{"formula": "Al1 In1 P2", "sg": "#31", "xc": "DFT-r2SCAN", "lattice parameter along the a axis [Å]": 4.008, "cell length b [Å]": 6.960, "lattice parameter c [Å]": 6.571, "ρ_calc [g/cm³]": 3.692, "mean NN distance [Å]": 2.406, "minimum interatomic distance [Å]": 2.352}